First-principles data

We ran r²SCAN on Ir_{Sr} in cubic TiSrO₃ (remark: the spin is unsure) and found that its unpaired electrons (charge +5) is 0.0, its unpaired electrons (charge +3) is 0.0, its unpaired electrons (charge +2) is 1, its unpaired electrons (charge +1) is 0.0, its unpaired electrons (charge -1) is 0.0 and its local moment on the Ir atom (charge +2, in its PAW sphere) is 0.66 μB.
We ran r²SCAN on Pt_{Mg} in orthorhombic ZnMgO₂ (Pmc2₁, No. 26) (ordered alloy) (remark: the spin is unsure) and found that its unpaired electrons (charge +3) is 1, its unpaired electrons (charge +2) is 2, its unpaired electrons (charge -1) is 1, its unpaired electrons (charge -2) is 0.0, its local moment on the Pt atom (charge +3, in its PAW sphere) is 0.43 μB and its local moment on the Pt atom (charge +2, in its PAW sphere) is 0.99 μB.